When a Hf atom (bonded to 4 Cl, and to O and N of the surface) of intact adsorbed HfCl4 on aminated (001) surface of monoclinic HfO2 with 3.8 bridging NH2 and 3.8 bridging OH groups per nm² (areal coverage of 0.95 per square nanometer) is calculated with r2SCAN ΔSCF on r2SCAN+rVV10 geometries (remark: its lab check passed, but had no case like this; the surface is metastable, as it has a lower form; less sure for a transition metal in a compound), the Hf 4f7/2 chemical shift referenced to the substrate's own Hf 4f7/2 line is 0.80 eV, the initial-state contribution to the Hf 4f7/2 core-level shift relative to the substrate peak is 0.73 eV and the final-state relaxation term in BE(Hf 4f7/2) − BE(substrate Hf 4f7/2) is 0.07 eV.